Calculations on an N vacancy near the Si3N4/polar-Al0.25Ga0.75N interfaces (distance into Al0.25Ga0.75N from interface 1 of 1.4 Å, interface 1 being the metal-polar (0001) face of Al0.25Ga0.75N against Si3N4, neighbours 4 Ga) with HSE06 (remark: one site in one model; this method missed its lab check) yield a vertical level above valence band of Al0.25Ga0.75N (charge +1 to 0) of 3.89 eV, a relaxation energy after the vertical transition (charge +1 to 0) of 0.63 eV, a vertical level above valence band of Al0.25Ga0.75N (charge 0 to +1) of 2.52 eV, a relaxation energy after the vertical transition (charge 0 to +1) of 0.74 eV and a mass-weighted displacement ΔQ between the charge states (+1/0) of 2.6 amu^½ Å.